Calculated properties

Formula	Space group	System	Method	Remark	Calculated smallest valence-to-conduction band gap at the same k-point [eV]
AgZn$_2$GaSe$_4$	I$\bar{4}$2m, no. 121	uniaxial strain ∥ [110]: -1.2%	r2SCAN+D4	-	1.344
ordered Sc$_{0.5}$Al$_{0.5}$N	R$\bar{3}$m, no. 166	-	r2SCAN-L	-	1.757
Sc$_3$In$_3$GaN$_7$	R3m, no. 160	-	DD-RSH-CAM	doubtful: the step to a band edge, which was taken from another method's bands, may not hold here	2.244
ordered MgS$_{0.2}$Se$_{0.8}$	Immm, no. 71	at p = 2 GPa	PBEsol+D3(BJ)	-	1.915